Computed values

Task: estimate the DFT-HSE06 result for a neutral B interstitial in MgTi2Rh3 (P4/mmm) (24-atom cell, from the pure elements) (remark: doubtful: it includes the strain energy of another functional's geometry).
Answer: formation enthalpy 1.47 eV

Task: estimate the PET-OMat-S+D3(BJ) (machine-learned potential) result for the (001) surface of BiGaO3 (Pcca) (19.8 Å film).
Answer: specific surface energy 1.44 J/m^2

Q: What does DFT-r2SCAN give for Ta3CuAu2Zn6 (Cmmm, No. 65)?
A: The atomic volume is 15.2 Å^3/atom.

Q: What does DFT-HSE06 give for Zr2BiO2 (I4/mmm, No. 139)?
A: The calculated E_gap is 0.00 eV.